{"compound": "Ti6CoSe2", "space_group": "P-62m", "method": "r2SCAN", "second-order elastic constant C11 [GPa]": 256, "second-order elastic constant C12 [GPa]": 103, "second-order elastic constant C13 [GPa]": 89.2, "second-order elastic constant C33 [GPa]": 244, "second-order elastic constant C44 [GPa]": 91.5}
{"compound": "Pt4CuSn", "space_group": "C2/m, No. 12", "method": "r2SCAN", "second-order elastic constant C11 [GPa]": 289, "second-order elastic constant C12 [GPa]": 191, "second-order elastic constant C13 [GPa]": 159, "second-order elastic constant C22 [GPa]": 230, "second-order elastic constant C23 [GPa]": 187, "second-order elastic constant C33 [GPa]": 321}
{"compound": "MgAu4Al3", "space_group": "I4/mmm", "method": "r2SCAN", "second-order elastic constant C11 [GPa]": 174, "second-order elastic constant C12 [GPa]": 86.2, "second-order elastic constant C13 [GPa]": 118, "second-order elastic constant C33 [GPa]": 135, "second-order elastic constant C44 [GPa]": 34.5, "second-order elastic constant C66 [GPa]": 6.8}
{"compound": "Ba4MgSn3O12", "space_group": "Im-3m", "method": "r2SCAN", "second-order elastic constant C11 [GPa]": 229, "second-order elastic constant C12 [GPa]": 82.5, "second-order elastic constant C44 [GPa]": 64.9}
{"compound": "Pd5Cu2Au5", "space_group": "C2/m", "method": "r2SCAN", "second-order elastic constant C11 [GPa]": 207, "second-order elastic constant C12 [GPa]": 147, "second-order elastic constant C13 [GPa]": 148, "second-order elastic constant C22 [GPa]": 205, "second-order elastic constant C23 [GPa]": 160, "second-order elastic constant C33 [GPa]": 194}
{"compound": "Ta2Ge", "space_group": "Pnma", "method": "r2SCAN", "second-order elastic constant C44 [GPa]": 122, "second-order elastic constant C55 [GPa]": 89.9, "second-order elastic constant C66 [GPa]": 163}
{"compound": "Ni5As", "space_group": "C2/m, No. 12", "method": "r2SCAN", "second-order elastic constant C11 [GPa]": 280, "second-order elastic constant C12 [GPa]": 160, "second-order elastic constant C13 [GPa]": 142, "second-order elastic constant C22 [GPa]": 263, "second-order elastic constant C23 [GPa]": 163, "second-order elastic constant C33 [GPa]": 299}
{"compound": "davanite (K2TiSi6O15)", "method": "r2SCAN", "second-order elastic constant C11 [GPa]": 111, "second-order elastic constant C12 [GPa]": 65.8, "second-order elastic constant C13 [GPa]": 31.0, "second-order elastic constant C22 [GPa]": 155, "second-order elastic constant C23 [GPa]": 46.6, "second-order elastic constant C33 [GPa]": 133}
{"compound": "MgSc4S5", "space_group": "I4/m, No. 87", "method": "r2SCAN", "second-order elastic constant C16 [GPa]": 22.5}
{"compound": "Y2Au2Al3", "space_group": "C2/m", "method": "r2SCAN", "second-order elastic constant C46 [GPa]": -4.1}
{"compound": "Zr3PS3", "space_group": "I4132, No. 214", "method": "r2SCAN", "second-order elastic constant C11 [GPa]": 210, "second-order elastic constant C12 [GPa]": 23.3, "second-order elastic constant C44 [GPa]": 44.4}
{"compound": "Sc4RhPdGa2", "space_group": "R-3m, No. 166", "method": "r2SCAN", "second-order elastic constant C11 [GPa]": 171, "second-order elastic constant C12 [GPa]": 82.2, "second-order elastic constant C13 [GPa]": 72.7, "second-order elastic constant C33 [GPa]": 183, "second-order elastic constant C44 [GPa]": 33.5, "second-order elastic constant C14 [GPa]": -13.0}